Computed values

Compound, Method, Density [g/cm3], E_compound − E_competing phases [meV per atom], Cohesive energy [eV per atom], D(E_F) [per eV per atom]
CeScSi-type GdTiGe, r2SCAN, 7.15, -71, 5.00, 0.32